DFT results

Pb$_2$YSbO$_6$ (space group C2) was studied in r2SCAN, where its calculated bandgap energy equals 3.4 eV.

Ti$_8$C$_3$N$_4$ (space group P4$_3$32) was studied in r2SCAN, where its calculated density equals 5.03 g/cm^3, its ΔE vs. competing phases equals -6 meV atom⁻¹, its atomization energy per atom equals 6.83 eV/atom and its density of states at the Fermi level equals 0.32 per eV per atom.

Within r²SCAN+rVV10, BaIr$_4$Al$_4$ (space group P4/mmm) is found to have a calculated density of 10.60 g/cm^3, a ΔE vs. competing phases of 31 meV atom⁻¹, an atomization energy per atom of 6.16 eV/atom and a density of states at the Fermi level of 0.23 per eV per atom.

LiMg$_2$InS$_4$ (space group P4/mmm) was studied in r2SCAN, where its calculated density equals 3.44 g/cm^3, its ΔE vs. competing phases equals 106 meV atom⁻¹, its atomization energy per atom equals 3.70 eV/atom and its density of states at the Fermi level equals 0.13 per eV per atom.

Within r2SCAN, Tl2Si2O7 (space group C2/m) is found to have an incompressibility of 143 GPa.

Within r2SCAN, BaIrAl$_4$Si$_2$ (space group P4/mmm) is found to have a magnetization M of 0.0 μB per atom.

a BaAg$_{35}$(0001) slab (space group P$\bar{6}$m2) was studied in r2SCAN, where its E$_{surf}$ equals 0.7 J m-2.

Within r2SCAN, Sr2LaV2O7 (space group P4bm) is found to have a maximum atomic magnetic moment μ$_{max}$ of 1.18 Bohr magnetons, a magnetic polarization J of 0.01 T and a magnitude of the spin polarization at the Fermi level of 21 %.